With r2SCAN+SOC, we obtain for cubic ScZrRuIr (F-43m) a N(E) within ~0.2 eV of E_F of 0.243 states/eV per atom.

Calculations on orthorhombic LaLuAg2Cu2Zn6 (Imm2) (+1.6% biaxial strain in the (010) plane, other dimensions held) with HSEsol yield a N(E) within ~0.4 eV of E_F of 0.403 states/eV per atom, a strain energy of 5.482 meV per atom and an average in-plane stress (σ_xx + σ_yy)/2 (tensile > 0) of 3.027 GPa.

Calculations on tetragonal MnIr2Al3 (P4/mmm) with SOGGA yield a heat of formation of -0.70 eV/atom.

With LDA, we obtain for CaMgIn2 (Fm-3m) a polycrystalline shear modulus in the Voigt-Reuss-Hill approximation of 21.21 GPa, a Hill-averaged Young's modulus of 55.22 GPa, a C11 of 65.34 GPa, a C12 of 36.97 GPa, a C44 of 27.78 GPa and a Voigt-Reuss-Hill Poisson ratio ν_VRH of 0.302.